According to GGA-PBEsol, the band of the C-H stretch of CH3 bonded to C (the 3rd highest in wavenumber of 3 such; one mode per cell) at the reacting site after the step Hf(NEtMe)4 → Hf(NEtMe)3* + NEtMe* on adsorbate-free β-Si₃N₄(0001) surface (A_cell = 1.5 nm²) (remark: the product may have lower forms) has a mean bond distance of the stretching bonds of 1.121 Å. At the r²SCAN+rVV10 level, a free-standing (101) film of 4 cation layers cut from polar orthorhombic (Pca21) ZrO2 (polar axis c, 1×2 cell, with 1 × (O²⁻ added on the positive face and O²⁻ taken off on the negative face) per 74 Å² cell) (remark: not checked against measurements; it may have no barrier to the lower form; only metastable) shows an effective coordination number in cation layer 1, counted from the positively polarized surface of 4.7, an effective coordination number in cation layer 2, counted from the positively polarized surface of 6.4, an effective coordination number in cation layer 3, counted from the positively polarized surface of 6.3 and an effective coordination number in cation layer 4, counted from the positively polarized surface of 4.8. At the r²SCAN level, Y on Hf's site in HfZrO4 in Pc (net spin 1 μB at charge 0 and 0 μB at charge -1) (remark: the same atoms are lower as another defect; such energies were too low in their lab check) shows a vertical transition energy for radiative electron capture, initial charge state 0 of 3.46 eV. According to r²SCAN, a Ga atom (with a share of the trapped electrons; neighbours O at 1.94, 1.97 and 1.98 Å; nearest metal Zn at 2.55 Å; 1.5 Å from the defect) at an O vacancy (charge 0; the missing O was bonded to 1 Ga and 2 Zn; nearest metals Ga at 1.5 Å, Zn at 1.7 Å, Zn at 2.8 Å, In at 3.1 Å and Ga at 3.6 Å) in low-density amorphous structure of InGaZnO₄ at 4.75 grams per cubic centimetre (remark: such values missed their lab check; a learned potential made the glass) has a ⁷¹Ga quadrupole coupling constant (C_Q) of -25.5 MHz and a η_Q of 0.60. According to r²SCAN+rVV10, an adatom of Se on the S face on free-standing monolayer MoSSe (Janus 2H) has a ground-state charge for electron chemical potential at midgap of 0.00 e. According to B2GP-PLYP-D3(BJ)//ωB97X-D3(BJ), the gas-phase dissociative electron attachment e⁻ + PtOBr → PtBr⁻ + O (remark: not checked against measurements; includes a large, rough spin-orbit shift; a ground state's spin is unsure) has an E_th (thermochemical, 0 K) of 1.45 eV. At the r²SCAN level, N on Al's site in wurtzite AlN in P63mc (charge 0) (remark: such values missed their lab check) shows a N 1s initial-state CLS (binding-energy scale, perfect-crystal reference) of one atom at a distance of 0.0 Å from the defect centre of 4.98 eV, a N 1s initial-state CLS (binding-energy scale, perfect-crystal reference) of one atom at a distance of 1.5 Å from the defect centre of 2.00 eV, a mean initial-state N 1s binding energy shift of 2 atoms at 1.6 Å from the defect centre, relative to the pristine crystal of 1.89 eV, a nitrogen 1s initial-state core-level shift (CLS) in binding energy with respect to the pristine crystal, for the one atom with the lower value among 2 inequivalent types 2.9 Å from the center of the defect of -0.08 eV, an initial-state N 1s core-level binding energy shift relative to the pristine crystal, averaged over 2 atoms at 2.9 Å from the defect center (higher value of 2 inequivalent site types at that distance) of 0.03 eV and a N 1s initial-state CLS (binding-energy scale, perfect-crystal reference) of one atom at a distance of 3.1 Å from the defect centre of -1.58 eV. According to GGA-PBEsol, the band of the symmetric C-H stretch of CH3 bonded to Si (one mode per cell) at the reacting site after the step SiH3CH3(g) → SiH2CH3* + H* (at an adatom and the nearest rest atom (bare Si and bare Si)) on clean Si(111)-2×2 with adatoms (A_cell = 1.5 nm²) (remark: the product may have lower forms) has a mean bond distance of the stretching bonds of 1.104 Å.